formula, symmetry, functional, G-modulus [GPa], elastic modulus [GPa]
Ca2Nb3O8, C2/m, r²SCAN, 44, 120
Hg3BeTe4, I-42m, r²SCAN, 18, 48
Mg2Ag6Ga3, P-1, r²SCAN, 26, 70
Ag2Ga2TeS3, C2, r²SCAN, 18, 50
simmonsite (Na2LiAlF6), -, r2SCAN+rVV10, 39, 98
AgMg2AlSe4, Pmn2_1, r2SCAN+rVV10, 17, 46
Hf2CS MAX phase, P6_3/mmc, r²SCAN, 132, 320
Bi3AuSe2, Cmmm, r2SCAN+rVV10, 21, 55
La2Zn3Ga5, Ibam, r²SCAN, 43, 110
InVTe2O8, P2_1/c, r2SCAN+U+rVV10, 33, 81
Ta2CuGa3, P6_3/mmc, PBEsol, 106, 267
ZnFeRhO4, Imma, r2SCAN+U, 62, 167